DFT results

GeSc2Se2Te2 in I-4m2 (-1.6% biaxial strain in the (001) plane) was studied in GGA-PBE, where its strain energy per atom equals 7.074 meV per atom and its average of the two in-plane principal stresses (tension taken as positive) equals -2.557 GPa.
Cu3Al4 in C2/m, no. 12 was studied in GGA-PBEsol, where its ΔH_f equals -0.1 eV/atom.
ScZnAlO4 in R3m, no. 160 was studied in r²SCAN (remark: doubtful), where its hole effective mass (harmonic mean over directions) equals 1.816 m_e.
Within PET-MAD-S 1.6 (machine-learned potential), Ag5CuSn2 in Pm, no. 6 (+2.4% biaxial strain in the (001) plane, other dimensions held) is found to have a strain energy per atom of 10.77 meV per atom and an average of the two in-plane principal stresses (tension taken as positive) of 3.733 GPa.
CsO3Cl in R3m, no. 160 (+1.5% biaxial strain in the (11-20) plane, other dimensions held) was studied in PBE0@PBE, where its calculated energy gap equals 7.9 eV.
Within LDA, In2GaAlN4 in Pm, no. 6 (+2% uniaxial strain along [010], other dimensions held) is found to have a hole effective mass (harmonic mean over directions) of 0.340 m_e, a strain energy per atom of 4.031 meV per atom and a σ_uniaxial (tensile > 0) of 4.885 GPa.
Within vdW-DF-cx, Re2FeCu in Pmm2, no. 25 (-3.6% uniaxial strain along [001]) is found to have a calculated energy gap of 0.0 eV.
Within MACE-MPA-0 (machine-learned potential), InGa2As2Sb in P3m1, no. 156 is found to have a volume of 28 Å³ per atom.
cubic GeTe in Fm-3m was studied in LAK, where its Debye temperature Θ_D from the average sound velocity equals 275.4 K. When GeTe (R3m) is measured, the Debye temperature is 166 K (calorimetric, low-temperature limit).
Within GGA-PBE, Pt4GeSi in P-6m2 is found to have a volume of 16 Å³ per atom.
beta-Ge3N4 in P63/m was studied in PET-OMat-S+D3(BJ) (machine-learned potential), where its volume equals 12 Å³ per atom.
Within GGA-PBE, TaW3Si8 in I4/mmm, no. 139 (+3% uniaxial strain along [001], other dimensions held) is found to have a DOS within ~0.4 eV of E_F of 0.247 states/eV per atom, a strain energy per atom of 17.43 meV per atom and a σ_uniaxial (tensile > 0) of 12.86 GPa.
ordered Ta0.5Nb0.5C in P-6m2, no. 187 (P-6m2 order with 62% unlike pairs) was studied in LDA (remark: doubtful: it includes the strain energy of another functional's geometry), where its ΔH_f equals -0.2 eV/atom.
Within rev-vdW-DF2, Nb3MoSe8 in Pmm2 (-3% biaxial strain in the (010) plane) (remark: doubtful) is found to have a strain energy per atom of 21.41 meV per atom.
Within r²SCAN+D3(BJ), RbBSe3 in P21/c, no. 14 (+1.6% biaxial strain in the (100) plane) is found to have a calculated energy gap of 1.9 eV.
TaNbCN in P3m1, no. 156 was studied in GGA-PBE, where its ΔH_f equals -0.4 eV/atom.
Within PBE+U, Gd2V2MoCr4 in P21/c, no. 14 is found to have a volume of 18 Å³ per atom.
Ru2Ge3 in P-4c2 (+0.75% biaxial strain in the (001) plane) was studied in r²SCAN, where its calculated energy gap equals 0.4 eV. Measurements on unstrained Ru2Ge3 (high-temperature, P-4c2) find a band gap of 0.34 eV (thermal gap).
Within GGA-PBE, CdZn3Te4 in R3m is found to have a hole effective mass (harmonic mean over directions) of 0.188 m_e.
TiCrS2 in P-3m1, no. 164 was studied in GGA-PBE, where its ΔH_f equals -1.0 eV/atom.
Within PET-OMAD-S+D3(BJ) (machine-learned potential), InTe in P63/mmc, no. 194 (-3.6% biaxial strain in the (0001) plane) (remark: without LO-TO splitting) is found to have an ω_max(Γ) of 220 cm⁻¹.
LaScAl2O6 in R32 was studied in GGA-PBE, where its hole effective mass (harmonic mean over directions) equals 1.010 m_e.
SnBr4 in P21/c, no. 14 (at 6 GPa) was studied in r²SCAN+D3(BJ), where its hole effective mass (harmonic mean over directions) equals 0.714 m_e.
Within GGA-PBEsol, ordered NaBr0.25Cl0.75 in Pm-3m, no. 221 (+3% biaxial strain in the (001) plane) is found to have a calculated energy gap of 4.6 eV.